Task: estimate the r2SCAN+rVV10 result for a neutral Cl vacancy in ReOCl4 [I4] (30-atom cell, from the pure elements).
Answer: formation energy 2.0 eV

Q: What does PBEsol give for a neutral vacancy on the O sublattice (site 2 of 2) in Mn3O6W [R3] (vs. pure elements, 40 atoms/cell)?
A: The formation energy is 4.7 eV.

Q: What does HSE06 give for a neutral vacancy on the O sublattice (site 4 of 4) in BaO6PbTi2 [Amm2] (vs. pure elements, 30 atoms/cell) (remark: doubtful: it includes the strain energy of another functional's geometry)?
A: The formation energy is 5.2 eV.

Task: estimate the PET-OMat-S (machine-learned potential) result for a neutral vacancy on the S sublattice (site 4 of 5) in Cd6S5Se [Cm] (vs. pure elements, 24 atoms/cell).
Answer: formation energy 2.6 eV

Task: estimate the AM05 result for a neutral vacancy on the Mn sublattice (next to 4 Nb and 4 Ta) in Mn3Nb2Ta [P4/mmm] (vs. pure elements, 24 atoms/cell) (remark: doubtful: it includes the strain energy of another functional's geometry).
Answer: formation energy 2.2 eV

Q: What does PBEsol give for a neutral vacancy on the Al sublattice in AlMg5Pd [P4/mmm] (vs. pure elements, 56 atoms/cell) (remark: doubtful)?
A: The formation energy is 0.8 eV.

Q: What does N12 give for a neutral vacancy on the B sublattice in B2CoGaO6 [R-3] (vs. pure elements, 40 atoms/cell) (remark: doubtful: it includes the strain energy of another functional's geometry)?
A: The formation energy is 10.1 eV.

Task: estimate the PET-OMat-S (machine-learned potential) result for a neutral C-on-N antisite defect (site 3 of 7) in CMo5N7Nb3 [Pm] (vs. pure elements, 32 atoms/cell).
Answer: formation energy 0.8 eV

Task: estimate the optB88-vdW result for a neutral Bi-on-Te antisite (site 5 of 10) in Ge2Bi2Te5 [P1] (36-atom cell, from the pure elements) (remark: doubtful: it includes the strain energy of another functional's geometry).
Answer: formation energy 1.0 eV

Task: estimate the PET-OMat-S (machine-learned potential) result for a neutral vacancy on the B sublattice in BNiRh2Sc [P4/mmm] (vs. pure elements, 30 atoms/cell).
Answer: formation energy 0.7 eV

Task: estimate the LDA result for a neutral vacancy on the O sublattice (site 3 of 4) in GeO8Sn6 [P63mc] (vs. pure elements, 30 atoms/cell) (remark: doubtful: it includes the strain energy of another functional's geometry).
Answer: formation energy 4.1 eV

Q: What does optB88-vdW give for a neutral vacancy on the Sr sublattice in GaPd2SrZn [I-4m2] (vs. pure elements, 25 atoms/cell) (remark: doubtful: it includes the strain energy of another functional's geometry)?
A: The formation energy is 3.4 eV.